crystal; space group; system; theory; remark; result
ZnIn4N4S; No. 160; (0001)-plane biaxial strain: +2%, cell clamped out of plane; PET-OMAD-S (machine-learned potential); -; lowest zone-center optical phonon frequency (negative if imaginary) 42.51 cm-1
LiKMoO4; No. 82; -; r2SCAN; -; "lowest zone-center optical phonon frequency (negative if imaginary) 68.95 cm-1; average electronic part of the relative permittivity 2.360; polarization-averaged long-wavelength refractive index 1.536; refractive index difference ne − no 0.008"
ditantalum silicide; No. 140; +1.2% axial strain in the [100] direction; HISS; -; lowest zone-center optical phonon frequency (negative if imaginary) 114.8 cm-1
La4Mg3Ga; No. 166; +3% axial strain in the [1-100] direction; HSE06; -; lowest zone-center optical phonon frequency (negative if imaginary) 62.46 cm-1
ScSbSe3; No. 11; -; rVV10; -; lowest zone-center optical phonon frequency (negative if imaginary) 48.67 cm-1
NaYRuH6; No. 216; -; PBEsol; -; "lowest zone-center optical phonon frequency (negative if imaginary) 174.5 cm-1; average electronic part of the relative permittivity 5.539; polarization-averaged long-wavelength refractive index 2.354; refractive index difference ne − no 0.000"
Ag4InBi3Sb4; No. 6; in the Ag4InSn3Sb4 lattice; PBEsol; -; lowest zone-center optical phonon frequency (negative if imaginary) 12.57 cm-1
Hf3In3Al2; No. 189; -; SevenNet-l3i5 (machine-learned potential); doubtful: it relaxed to a cell whose proportions differ from the given one's by over 8%; lowest zone-center optical phonon frequency (negative if imaginary) 56.67 cm-1